DFT results

La8Fe4Ti4SiAs3N12 (P4mm, No. 99) (double counting: fixed, bands: pbesol, kelvin: 600) was studied in PBEsol+DMFT at 600 K with a fixed double counting, paramagnetic, where its gap in the paramagnetic DMFT spectral function equals 0.0 eV, its mass renormalisation factor within DMFT equals 2.54, its DMFT electronic specific heat coefficient per formula unit equals 76.1 mJ/(mol K²), its largest PM-state long-lived site magnetic moment along one axis calculated with DMFT equals 1.23 Bohr magnetons and its largest instantaneous local magnetic moment along one axis from DMFT equals 2.13 Bohr magnetons.